| crystal | symmetry | case | functional | remark | result |
|---|---|---|---|---|---|
| Ru3Pt2Ni | P4/mmm | +0.75% biaxial strain in the (100) plane | HSE06 | - | density of states within about 0.2 eV of the Fermi energy 0.894 states/eV per atom; energy difference ΔE with respect to the unstrained lattice 2.487 meV atom⁻¹; mean biaxial stress (tension positive) 3.775 GPa |
| Cd2Y | Fd-3m | - | PBEsol | - | density of states within about 0.2 eV of the Fermi energy 1.029 states/eV per atom; polarization-averaged intraband plasma energy 3.742 eV; direction-averaged ρλ 14.25 10⁻¹⁶ Ω m²; Voigt–Reuss–Hill shear modulus 39.96 GPa; polycrystalline Young's modulus (Hill) 101.6 GPa; elastic stiffness c11 119.2 GPa |
| LaIrGe | P63/mmc | - | r2SCAN | - | density of states within about 0.2 eV of the Fermi energy 0.733 states/eV per atom; polarization-averaged intraband plasma energy 4.158 eV; intraband plasma frequency ωp (E ∥ ab) 4.436 eV; Drude plasma energy ħω_p along the c axis 3.537 eV; direction-averaged ρλ 14.17 10⁻¹⁶ Ω m²; resistivity–mean free path product in the basal plane 13.66 10⁻¹⁶ Ω m² |
| LiCu2Ge | Fm-3m | on the lattice of LiAg2Ge | MS2 | - | density of states within about 0.2 eV of the Fermi energy 0.274 states/eV per atom; mean Fermi speed 9.251 10⁵ m/s |
| FePdPt2 | P4/mmm | +1.5% uniaxial strain along [110], other dimensions held | LDA+SOC | - | density of states within about 0.2 eV of the Fermi energy 1.216 states/eV per atom; max. atomic spin moment ms 3.089 μB; maximum absolute local orbital moment 0.089 μB |
| Mg4IrRhSn2 | P-6m2 | - | r2SCAN | - | density of states within about 0.2 eV of the Fermi energy 0.385 states/eV per atom |
| LiLuZn | P-62m | - | HSE06 | - | density of states within about 0.2 eV of the Fermi energy 0.569 states/eV per atom |
| TiRh3 | Pm-3m | +3% uniaxial strain along [001] | optB88-vdW | - | density of states within about 0.2 eV of the Fermi energy 0.984 states/eV per atom; mean Fermi speed 3.885 10⁵ m/s; energy difference ΔE with respect to the unstrained lattice 9.275 meV atom⁻¹; stress along the uniaxial loading direction (positive for tension) 7.050 GPa |
| Zn2GaAl2 | I4/mmm | - | HISS | - | density of states within about 0.2 eV of the Fermi energy 0.261 states/eV per atom |
| Ba2SrY | Cmmm | - | r2SCAN | - | density of states within about 0.2 eV of the Fermi energy 1.244 states/eV per atom; mean Fermi speed 2.381 10⁵ m/s; polarization-averaged intraband plasma energy 2.146 eV; direction-averaged ρλ 32.83 10⁻¹⁶ Ω m² |
| Ir5RhSi4 | C2/m | - | MS-PBEl | - | density of states within about 0.2 eV of the Fermi energy 0.217 states/eV per atom |
| Ca2Au | I4/mmm | - | WC+SOC | doubtful | density of states within about 0.2 eV of the Fermi energy 0.833 states/eV per atom; mean Fermi speed 4.254 10⁵ m/s |
| δ-tungsten mononitride | P-6m2 | +1.5% shear strain between [0001] and [1-100] | HISS | - | density of states within about 0.2 eV of the Fermi energy 0.418 states/eV per atom; mean Fermi speed 8.546 10⁵ m/s; energy difference ΔE with respect to the unstrained lattice 1.033 meV atom⁻¹; τ 2.164 GPa |
| VFeSb | P63/mmc | - | PBEsol+SOC | - | density of states within about 0.2 eV of the Fermi energy 1.396 states/eV per atom; maximum absolute local orbital moment 0.011 μB |
| Ta7In | Fm-3m | - | PBEsol | doubtful: the average over energy may be far from the value at the Fermi level itself, and can even change the other way | density of states within about 0.2 eV of the Fermi energy 1.156 states/eV per atom |
| Ti4In3 | P6/mmm | - | HSE12s+SOC | - | density of states within about 0.2 eV of the Fermi energy 0.368 states/eV per atom |
| BaPd2Sn2 | C2/m | +0.8% uniaxial strain along [100] | r²SCAN+SOC | - | density of states within about 0.2 eV of the Fermi energy 0.519 states/eV per atom |
| Ti3CN2 | Immm | - | r2SCAN | - | density of states within about 0.2 eV of the Fermi energy 0.350 states/eV per atom; polarization-averaged intraband plasma energy 6.201 eV; direction-averaged ρλ 8.528 10⁻¹⁶ Ω m² |
| CaPtMnSi2 | I-4m2 | - | optB88-vdW+SOC | - | density of states within about 0.2 eV of the Fermi energy 0.796 states/eV per atom; max. atomic spin moment ms 2.454 μB; maximum absolute local orbital moment 0.014 μB |
| Co7Al | Fm-3m | +1.5% uniaxial strain along [001] | LDA | - | density of states within about 0.2 eV of the Fermi energy 1.523 states/eV per atom; spin polarisation near the Fermi level -35.35 %; max. atomic spin moment ms 1.299 μB; stress along the uniaxial loading direction (positive for tension) 2.558 GPa |
| VCu3 | Pm-3m | on the lattice of VIr3 | OFR2 | - | density of states within about 0.2 eV of the Fermi energy 0.612 states/eV per atom; mean Fermi speed 3.809 10⁵ m/s; spin polarisation near the Fermi level 1.01 %; max. atomic spin moment ms 2.286 μB |
| B19 MoIr | - | - | HSEsol | - | density of states within about 0.2 eV of the Fermi energy 0.544 states/eV per atom; mean Fermi speed 6.389 10⁵ m/s |
| Ta2PtGa3 | R-3m | on the lattice of Ta2PtCu3 | WC | - | density of states within about 0.2 eV of the Fermi energy 0.346 states/eV per atom |
| Ga4BP4Sb | R3m | at 3 GPa | HSE06 | - | density of states within about 0.2 eV of the Fermi energy 0.051 states/eV per atom |
| HfCuSn | P-6m2 | - | r2SCAN | - | density of states within about 0.2 eV of the Fermi energy 0.367 states/eV per atom; polarization-averaged intraband plasma energy 2.198 eV; intraband plasma frequency ωp (E ∥ ab) 2.115 eV; Drude plasma energy ħω_p along the c axis 2.354 eV; direction-averaged ρλ 33.52 10⁻¹⁶ Ω m²; resistivity–mean free path product in the basal plane 36.64 10⁻¹⁶ Ω m² |
| orthorhombic TiPd martensite | - | - | HSE06 | - | density of states within about 0.2 eV of the Fermi energy 0.782 states/eV per atom; mean Fermi speed 3.855 10⁵ m/s |
| ZrTiPt | P4/nmm | - | r2SCAN | - | density of states within about 0.2 eV of the Fermi energy 0.577 states/eV per atom |
| CaZn2Si | R-3m | - | PBEsol | - | density of states within about 0.2 eV of the Fermi energy 0.444 states/eV per atom; mean Fermi speed 6.431 10⁵ m/s; Voigt–Reuss–Hill shear modulus 27.30 GPa; polycrystalline Young's modulus (Hill) 70.35 GPa; elastic stiffness c11 125.2 GPa; elastic stiffness c12 45.60 GPa |
| TaCuAl | Imma | - | optB86b-vdW | - | density of states within about 0.2 eV of the Fermi energy 0.528 states/eV per atom |
| Ba2Cd2P2O | I4/mmm | - | WC | - | density of states within about 0.2 eV of the Fermi energy 0.121 states/eV per atom |
| WTi2VC4 | R3m | - | r²SCAN+SOC | - | density of states within about 0.2 eV of the Fermi energy 0.410 states/eV per atom |
| SrCu3Si2 | P6/mmm | - | revTPSS | - | density of states within about 0.2 eV of the Fermi energy 0.373 states/eV per atom |